When GaSb-I ((110)-plane biaxial strain: +1.6%) is calculated with MACE-MPA-0+D3(BJ) (machine-learned potential), the minimum optical phonon frequency ω_min at the Γ point (imaginary modes negative) is 201.9 cm⁻¹.
When MoN (P-6m2, #187) (lattice fixed to that of NbN) is calculated with DFT (PBE), the minimum optical phonon frequency ω_min at the Γ point (imaginary modes negative) is 379.5 cm⁻¹.
In the lab, SnO2 (rutile, P42/mnm) shows an electronic permittivity of 4 and a refractive index of 2 (approximate). We ran revPBE+D3(BJ) on anatase-type SnO2 and found that its minimum optical phonon frequency ω_min at the Γ point (imaginary modes negative) is 142.5 cm⁻¹, its average electronic part of the relative permittivity is 4.222 and its orientationally averaged refractive index in the long-wavelength limit is 2.055.
We ran DFT (PBE) on PtMnP (F-43m, #216) and found that its minimum optical phonon frequency ω_min at the Γ point (imaginary modes negative) is 206.4 cm⁻¹.